DFT results

compound	symmetry	theory	remark	result
Zn0.125Cd0.875Te/Hg0.3125Mg0.6875S0.125Se0.25Te0.625 heterojunction grown on Zn0.25Cd0.75Te(001)	-	HSE06 with spin–orbit coupling	-	electron barrier from the first layer into the second -0.258 eV; hole barrier from the first layer into the second 0.425 eV; theoretical first layer's gap 1.30 eV; theoretical second layer's gap 1.47 eV
F-43m BeTe(110) on P3121 BaZnO2(01-12)	-	r²SCAN+rVV10	-	work of separation 1.63 J/m²; shortest distance across 1.53 Å; interface dipole 1.52 eV
GaN–a-Si0.7Al0.3O1.85 interface	-	dielectric-dependent PBE0	a learned potential made the glass	theoretical insulator gap 8.94 eV
film of hexagonal Ti2AlC(0001) on rhombohedral Sb2Te3(0001)	-	r²SCAN+rVV10	-	shortest distance across 2.62 Å; interface dipole 0.455 eV
film of TiSi2(111) [Fddd] on tetragonal Sr2TiO4(001)	-	r²SCAN+rVV10	-	shortest distance across 1.72 Å; interface dipole 3.02 eV
I4/mmm In(101) on P-3m1 HfTe2(0001), fit 2	-	r²SCAN+rVV10	-	work of separation 0.485 J/m²; shortest distance across 3.33 Å; contact potential -0.926 eV
film of marcasite-type NiSb2(010) on 4H SiC(11-20)	-	r²SCAN+rVV10	this method failed a lab check: work of separation	work of separation 1.73 J/m²
film of cubic YSe(100) on tetragonal Bi2O2Te(112)	-	r²SCAN+rVV10	this method failed a lab check: work of separation	work of separation 1.35 J/m²
film of cubic HoTe(100) on bcc W(100), lattice match 3	-	r²SCAN+rVV10	-	work of separation 3.34 J/m²; shortest distance across 2.88 Å; contact potential -1.53 eV
Pm-3m AuZn(100) on P-6m2 WC(10-10)	-	r²SCAN+rVV10	-	work of separation 2.82 J/m²; shortest distance across 2.03 Å; contact potential -1.10 eV
interface between Ta(110) and rock salt-type MgO(001)	-	r²SCAN+rVV10 with HSE06 band edges	-	electron barrier 2.74 eV
MgTaN2	No. 194	DFT-r2SCAN	-	theoretical band gap 0.00 eV
I4/mmm In(101) on P6222 NbSi2(0001), fit 3	-	r²SCAN+rVV10	-	work of separation 1.93 J/m²; shortest distance across 2.64 Å; contact potential -0.167 eV
VTe2/ML PtSe2 junction	-	r²SCAN+rVV10 with HSE06 band edges	this method failed a lab check: a barrier's change between two contacts, against spectra	electron barrier 0.817 eV; hole barrier 0.924 eV
orthorhombic ScAlN2(010) [wurtzite (10-10)]/monoclinic ScNbO4(010) heterostructure	-	r²SCAN+rVV10 with HSE06 band edges	-	valence offset (film less substrate) 2.52 eV; conduction offset (film less substrate) 1.60 eV
Sn on InAlAs2(110)	-	r²SCAN with HSE06 band edges	this method failed a lab check: a barrier's change between two contacts on one III–V crystal; this method failed a lab check: a barrier's change between two nitrides or other such compounds on Si or Ge	electron barrier 0.560 eV; hole barrier 0.800 eV
IrSi contact on AlGaSb2(110)	-	DFT-r2SCAN	-	interface energy 0.760 J/m²
film of marcasite-type CuSe2(010) on hexagonal MoS2(0001)	-	r²SCAN+rVV10	this method failed a lab check: work of separation	work of separation 0.292 J/m²
film of tetragonal WSi2(001) on tetragonal Hf3Si2(100)	-	r²SCAN+rVV10	-	work of separation 3.85 J/m²; shortest distance across 2.37 Å; contact potential 1.23 eV
β-Al0.5In0.5GaO3/β-In0.5Ga1.5O3 on β-Al0.5In0.5GaO3(001)	-	a dielectric-dependent hybrid with spin–orbit coupling	-	electron barrier from the first layer into the second -0.274 eV; theoretical first layer's gap 4.66 eV; theoretical second layer's gap 4.52 eV
Y contact on Si(001)	-	DFT-r2SCAN	-	interface energy -2.05 J/m²
film of tetragonal ZrO2(101) on rhombohedral Cs2O(0001)	-	r²SCAN+rVV10	-	work of separation 0.318 J/m²; shortest distance across 3.21 Å; interface dipole 1.24 eV
Pnma Mg2SiO4(010) on P-4m2 HgCdTe2(100) [zincblende (110)]	-	r²SCAN+rVV10 with HSE06 band edges	-	valence offset (film less substrate) -2.72 eV; conduction offset (film less substrate) 3.62 eV
Fm-3m Cu(100) on I4/mmm Ba4As2O(001)	-	r²SCAN+rVV10	this method failed a lab check: work of separation	work of separation 1.01 J/m²